Crystal  Symmetry  Functional  Result
CaIr2Sb2  P4/nmm  r2SCAN  Ir 5d PDOS per atom integrated over occupied states 8.3; mean energy of the filled iridium 5d states measured from the Fermi level -3.10 eV; Sb 5s PDOS per atom integrated over occupied states 1.6; mean energy of the filled antimony 5s states measured from the Fermi level -10.62 eV; Sb 5p PDOS per atom integrated over occupied states 3.5; mean energy of the filled antimony 5p states measured from the Fermi level -4.50 eV
BaVO2(AsO4)  P2_1/c  r2SCAN  Ba 5p PDOS per atom integrated over occupied states 5.9; centroid of the occupied Ba 5p PDOS (E_VBM = 0) -9.83 eV; V 3d PDOS per atom integrated over occupied states 2.9; centroid of the occupied V 3d PDOS (E_VBM = 0) -3.00 eV; As 4s PDOS per atom integrated over occupied states 0.5; centroid of the occupied As 4s PDOS (E_VBM = 0) -7.93 eV
LaYO2Br2  P4mm  r2SCAN+rVV10  La 5d PDOS per atom integrated over occupied states 1.2; centroid of the occupied La 5d PDOS (E_VBM = 0) -2.30 eV; La 4f PDOS per atom integrated over occupied states 0.2; centroid of the occupied La 4f PDOS (E_VBM = 0) -1.33 eV; Y 4d PDOS per atom integrated over occupied states 1.2; centroid of the occupied Y 4d PDOS (E_VBM = 0) -2.19 eV
samarium copper tin sulfide (Sm3CuSnS7)  P6_3  r2SCAN  S 3p PDOS per atom integrated over occupied states 4.7; centroid of the occupied S 3p PDOS (E_VBM = 0) -2.58 eV
intermetallic Hf2Cu2Sn  P4/mbm  r2SCAN  Sn 5p PDOS per atom integrated over occupied states 3.3; mean energy of the filled tin 5p states measured from the Fermi level -3.56 eV
KNaSi2O5  P2_1/c  r2SCAN  K 3p PDOS per atom integrated over occupied states 6.0; centroid of the occupied K 3p PDOS (E_VBM = 0) -11.38 eV; Si 3p PDOS per atom integrated over occupied states 0.9; centroid of the occupied Si 3p PDOS (E_VBM = 0) -4.52 eV; O 2p PDOS per atom integrated over occupied states 5.2; centroid of the occupied O 2p PDOS (E_VBM = 0) -2.52 eV
ScPSe2S2  P-1  r2SCAN+rVV10  Sc 3d PDOS per atom integrated over occupied states 1.6; centroid of the occupied Sc 3d PDOS (E_VBM = 0) -2.59 eV; P 3p PDOS per atom integrated over occupied states 2.9; Se 4p PDOS per atom integrated over occupied states 4.4; centroid of the occupied Se 4p PDOS (E_VBM = 0) -2.33 eV; S 3p PDOS per atom integrated over occupied states 4.6
intermetallic La5Ni2Au2  Cmce  r2SCAN  Au 5d PDOS per atom integrated over occupied states 9.5; mean energy of the filled gold 5d states measured from the Fermi level -4.96 eV
magnesium iron boride (MgFe2B6)  Immm  r2SCAN  Fe 3d PDOS per atom integrated over occupied states 6.8; mean energy of the filled iron 3d states measured from the Fermi level -3.04 eV; B 2p PDOS per atom integrated over occupied states 2.7; mean energy of the filled boron 2p states measured from the Fermi level -5.48 eV
Sr4Ca3Pt2  C2/m  r2SCAN  Pt 5d PDOS per atom integrated over occupied states 9.6; mean energy of the filled platinum 5d states measured from the Fermi level -2.92 eV
Sr7Cu44As23  Fm-3m  r2SCAN  Cu 3d PDOS per atom integrated over occupied states 9.8; mean energy of the filled copper 3d states measured from the Fermi level -3.12 eV; As 4s PDOS per atom integrated over occupied states 1.7; mean energy of the filled arsenic 4s states measured from the Fermi level -11.60 eV; As 4p PDOS per atom integrated over occupied states 4.3; mean energy of the filled arsenic 4p states measured from the Fermi level -3.88 eV
lanthanum platinum copper phosphide (La2Pt4CuP3)  P-4m2  r2SCAN  Cu 3d PDOS per atom integrated over occupied states 9.7; mean energy of the filled copper 3d states measured from the Fermi level -2.95 eV; P 3p PDOS per atom integrated over occupied states 3.6; mean energy of the filled phosphorus 3p states measured from the Fermi level -4.80 eV
Sc4RhGa3  Pmm2  r2SCAN  Sc 3d PDOS per atom integrated over occupied states 1.8; mean energy of the filled scandium 3d states measured from the Fermi level -1.66 eV; Rh 4d PDOS per atom integrated over occupied states 8.4; mean energy of the filled rhodium 4d states measured from the Fermi level -2.62 eV; Ga 4s PDOS per atom integrated over occupied states 1.2; mean energy of the filled gallium 4s states measured from the Fermi level -6.56 eV
intermetallic HfNbPd  P4/nmm  r2SCAN  Hf 5d PDOS per atom integrated over occupied states 2.9; mean energy of the filled hafnium 5d states measured from the Fermi level -2.18 eV; Nb 4d PDOS per atom integrated over occupied states 4.3; mean energy of the filled niobium 4d states measured from the Fermi level -1.67 eV; Pd 4d PDOS per atom integrated over occupied states 9.2; mean energy of the filled palladium 4d states measured from the Fermi level -3.46 eV
silver gallium chromium fluoride (Ag2GaCrF8)  Cmmm  r2SCAN+U  Ag 4d PDOS per atom integrated over occupied states 9.9; centroid of the occupied Ag 4d PDOS (E_VBM = 0) -0.93 eV; Ga 4s PDOS per atom integrated over occupied states 0.4; centroid of the occupied Ga 4s PDOS (E_VBM = 0) -7.75 eV; Ga 4p PDOS per atom integrated over occupied states 0.5; centroid of the occupied Ga 4p PDOS (E_VBM = 0) -5.82 eV
intermetallic FeOs2Be3  P6_3/mmc  r2SCAN  Fe 3d PDOS per atom integrated over occupied states 6.8; mean energy of the filled iron 3d states measured from the Fermi level -2.86 eV; Os 5d PDOS per atom integrated over occupied states 6.8; mean energy of the filled osmium 5d states measured from the Fermi level -3.81 eV
intermetallic Sr2Pt4AgZn3  P-4m2  r2SCAN  Pt 5d PDOS per atom integrated over occupied states 9.4; mean energy of the filled platinum 5d states measured from the Fermi level -2.75 eV; Ag 4d PDOS per atom integrated over occupied states 9.9; mean energy of the filled silver 4d states measured from the Fermi level -4.65 eV; Zn 3d PDOS per atom integrated over occupied states 10; mean energy of the filled zinc 3d states measured from the Fermi level -7.10 eV
Pt8B2P  C2/m  r2SCAN  Pt 5d PDOS per atom integrated over occupied states 8.9; mean energy of the filled platinum 5d states measured from the Fermi level -3.61 eV; B 2p PDOS per atom integrated over occupied states 2.5; mean energy of the filled boron 2p states measured from the Fermi level -5.60 eV; P 3p PDOS per atom integrated over occupied states 3.4; mean energy of the filled phosphorus 3p states measured from the Fermi level -6.10 eV
intermetallic NbNi12Sn3  P4/mmm  r2SCAN  Sn 5p PDOS per atom integrated over occupied states 3.0; mean energy of the filled tin 5p states measured from the Fermi level -4.74 eV
Y6O5F8  P1  r2SCAN  Y 4d PDOS per atom integrated over occupied states 1.1; centroid of the occupied Y 4d PDOS (E_VBM = 0) -2.95 eV; O 2p PDOS per atom integrated over occupied states 4.9; centroid of the occupied O 2p PDOS (E_VBM = 0) -1.39 eV; F 2p PDOS per atom integrated over occupied states 5.6; centroid of the occupied F 2p PDOS (E_VBM = 0) -4.01 eV
intermetallic EuPdIn  P-62m  r2SCAN  In 5s PDOS per atom integrated over occupied states 1.1; mean energy of the filled indium 5s states measured from the Fermi level -5.57 eV; In 5p PDOS per atom integrated over occupied states 1.9; mean energy of the filled indium 5p states measured from the Fermi level -2.25 eV
La5Ir2Ge5  C2/m  r2SCAN  La 5d PDOS per atom integrated over occupied states 2.0; mean energy of the filled lanthanum 5d states measured from the Fermi level -2.29 eV; La 4f PDOS per atom integrated over occupied states 0.2; mean energy of the filled lanthanum 4f states measured from the Fermi level -1.43 eV; Ir 5d PDOS per atom integrated over occupied states 8.0; mean energy of the filled iridium 5d states measured from the Fermi level -2.64 eV
LaYAg  Cmcm  r2SCAN  La 5d PDOS per atom integrated over occupied states 2.3; mean energy of the filled lanthanum 5d states measured from the Fermi level -1.34 eV; La 4f PDOS per atom integrated over occupied states 0.1; mean energy of the filled lanthanum 4f states measured from the Fermi level -1.13 eV; Y 4d PDOS per atom integrated over occupied states 2.1; mean energy of the filled yttrium 4d states measured from the Fermi level -0.91 eV
CsAsF4  P2_1  r2SCAN  Cs 5p PDOS per atom integrated over occupied states 6.0; centroid of the occupied Cs 5p PDOS (E_VBM = 0) -5.33 eV; As 4s PDOS per atom integrated over occupied states 1.5; centroid of the occupied As 4s PDOS (E_VBM = 0) -6.32 eV; As 4p PDOS per atom integrated over occupied states 1.4; centroid of the occupied As 4p PDOS (E_VBM = 0) -3.87 eV